Formula, Space group, Method, Remark, Result
Ti₂IrS₆, C2/m, r²SCAN+rVV10, -, Ti 3d contribution to N(EF) in states per eV per Ti atom 0.090; Ir 5d contribution to N(EF) in states per eV per Ir atom 0.39; S 3p contribution to N(EF) in states per eV per S atom 0.28
Ba₂Sr₂BiSbO, I4mm, GW (G0W0 from r²SCAN), -, calculated minimum vertical gap between the valence and conduction bands 1.42 eV; VBM quasiparticle weight Z 0.76; CBM quasiparticle weight Z 0.78; calculated band gap with SOC 1.01 eV; calculated lowest direct bandgap including spin-orbit interaction 1.01 eV
Gd₆CoTe₂, P6̄2m, r²SCAN+rVV10, -, electron occupation of the 5d subshell per gadolinium atom 2.3; DOS-weighted average of E − EF over occupied Gd 5d states -1.87 eV; electron occupation of the 4f subshell per gadolinium atom 7.0; DOS-weighted average of E − EF over occupied Gd 4f states -5.63 eV; electron occupation of the 3d subshell per cobalt atom 7.8; DOS-weighted average of E − EF over occupied Co 3d states -1.86 eV
TiCoNiIn, F4̄3m, r2SCAN, "metallic, and in good metals electrons carry most of the heat", bulk-to-shear modulus ratio 1.92; compressional wave velocity 5.68 km/s; transverse elastic wave velocity vt 3.15 km/s; mean sound velocity vm 3.51 km/s; Debye temperature θD 432 K; minimum phonon thermal conductivity 1.1 W/(m K)
Hf₂RhAu₆, C2/m, r2SCAN, -, average imaginary part of the interband relative permittivity (800–2500 nm) 28
Fr2US3, C2/m, r²SCAN+rVV10, -, μ0M 0.12 T
SrSn₃, R3̄m, r2SCAN, -, mean Bader basin volume V_Bader of Sr 20.2 Å³; mean Bader basin volume V_Bader of Sn 32.8 Å³
Ta₂NbP, Cmcm, r2SCAN, -, mean atomic volume 16.4 Å³ per atom
Ca₂Au₁₇, R3̄m, r2SCAN, -, average partial charge on calcium by Bader partitioning 1.55 e; average partial charge on gold by Bader partitioning -0.18 e
SrPdAgSb₂, I4̄m2, r²SCAN+rVV10, -, Ag–Sb nearest-neighbor distance 2.73 Å; Pd–Sb nearest-neighbor distance 2.73 Å; Sr–Sb nearest-neighbor distance 3.55 Å
C₈H₁₂HgN₂S₂, C2/c, r²SCAN+rVV10 shifted to the HSE06 gap, -, lowest photon energy with direct absorption coefficient α_dir ≥ 1 μm⁻¹ 3.16 eV; calculated absorption threshold measured from the band-gap energy 0.01 eV; lowest photon energy with direct absorption coefficient α_dir ≥ 10 μm⁻¹ 3.20 eV; direct contribution to the absorption coefficient at 589 nm 0.00 per μm; ideal solar cell efficiency for a 0.5 μm thick absorber with direct absorption only 3.1 %
CuAsBr, R3̄m, r²SCAN+rVV10, -, interband part of Im ε(ω) at a photon energy of 0.5 eV 2.9; interband part of Im ε(ω) at a photon energy of 0.75 eV 3.5; interband part of Im ε(ω) at a photon energy of 1 eV 6.4; interband part of Im ε(ω) at a photon energy of 1.25 eV 7.4; interband part of Im ε(ω) at a photon energy of 1.5 eV 4.3; interband part of Im ε(ω) at a photon energy of 2 eV 5.1